With DFT-r2SCAN, we obtain for orthorhombic ZrHf₃N₄ in #65 a ρ of 12.10 g/cm3, an energy relative to the most stable decomposition products of 44 meV per atom, an E_coh of 7.39 eV atom⁻¹ and a DOS(EF) of 0.31 per eV per atom.

With DFT-r2SCAN, we obtain for triclinic W₈ZnBa₇O₃₂ (010) in #1 a specific surface energy of 0.3 J/m^2.

With DFT-r2SCAN, we obtain for hexagonal Sn₃Sc₅ (0001) in #193 a vacuum work function of 2.9 eV.

Calculations on tetragonal In₈Se in #139 with DFT-r2SCAN yield a volume per atom of 26 A^3/atom.

Calculations on perovskite CrYO₃ with r2SCAN+U yield a computed min. direct gap of 3.05 eV.

With G0W0 with spin-orbit coupling, we obtain for trigonal Sn₂ZrO₆ in #162 a computed bandgap of 5.4 eV.

Calculations on Ti6Al7 in R-3m with DFT-PBEsol yield a total magnetic moment per atom of 0.0 μB/atom.

Calculations on tetragonal SnPbO₃ (110) in #87 with DFT-r2SCAN yield a specific surface energy of 0.3 J/m^2.

With DFT-r2SCAN, we obtain for monoclinic ZrCu₂Se₂S in #12 a shear modulus of 24 GPa and a Young's modulus of 63 GPa.

With DFT-r2SCAN, we obtain for triclinic Y₃MoP₄O₁₆ in #1 a volume per atom of 11 A^3/atom.

Calculations on cubic SrTiO3 in Pm-3m with RPA on RPBE's orbitals, for r2SCAN+rVV10's lowest face yield a surface energy γ (RPA) of 1.26 J/m^2.

Calculations on monoclinic Ho₂CaTe₂Se₂ in #10 with r2SCAN+rVV10 yield a ΔEf of -2.0 eV atom⁻¹.

With DFT-HSE06, we obtain for tetragonal Ge₂SiO₆ in #136 a computed min. direct gap of 4.82 eV, a computed band gap including spin-orbit coupling of 4.82 eV, a ρ of 5.68 g/cm3 and an energy relative to the most stable decomposition products of 74 meV per atom.

With DFT-r2SCAN, we obtain for Li60Ta11VO60 in C2/m a ΔEf of -2.5 eV atom⁻¹.

With DFT-r2SCAN, we obtain for YIrO4 in P21/c a bulk modulus of 154 GPa.

With r2SCAN+U ΔSCF, scaled to measurement, we obtain for hexagonal Mg₃Ca₄H₁₄ in #189 an estimated lowest 4f→5d absorption energy of Ce³⁺ of 2.93 eV.